First-principles data

titanium aluminum carbide Ti2AlC in P6_3/mmc, hexagonal, Sb_Ti defect by optB86b-vdW on r2SCAN geometries (remark: not checked against measurements) → heat of solution of antimony (references: bulk Sb and bulk Ti) 4.09 eV
C_O with added H near the a-SiO2/a-InGaZnO4 interface, a-InGaZnO4 side of interface 2, d = 2.5 Å by HSE06 (remark: one site in one model; this method missed its lab check) → Fermi contact term of the C-13 hyperfine interaction on the highest-spin-density atom, charge state +2 61.7 MHz
an O vacancy near the interface of SiO2 on Si(001), 5.9 Å into the amorphous SiO2 from interface 1, total charge +1, reaction: Si-H-Si → Si-Si + H on a nearby anion by HSE06 (remark: one path at one site in one model; not checked against measurements) → activation barrier in the forward direction 2.19 eV, reverse activation energy 1.80 eV, reaction energy (negative = exothermic) 0.38 eV
OsAl in Pm-3m, Si on Al's site by PBEsol on r2SCAN geometries (remark: not checked against measurements) → heat of solution of silicon (references: bulk Si and bulk Al) -0.48 eV